GeO (Pca21, No. 29), p-type carriers by r²SCAN + spin-orbit coupling -> S (300 K, doping 1e+18 cm⁻³) 509 uV/K, S (300 K, doping 1e+19 cm⁻³) 313 uV/K, S (300 K, doping 1e+20 cm⁻³) 131 uV/K, S (300 K, doping 1e+21 cm⁻³) 30 uV/K